DFT results

With hybrid DFT (HSE06), we obtain for the tin platinum selenide SnPtSe4 in Imma, No. 74 a calculated band gap of 1.04 eV.